First-principles data

Task: estimate the r2SCAN on r2SCAN+rVV10 geometries result for intact adsorbed butanal on dried amorphous SiO2, with strained, exposed Si and 1.4 free OH per nm² (coverage 0.69 per nm²) (remark: one small patch, and a learned potential made the glass; the surface is metastable, as it has a lower form; at best metastable, as a reacted form is lower).
Answer: shift of the vacuum level by the adsorbate (relative to the adsorbate-free surface) -1.21 eV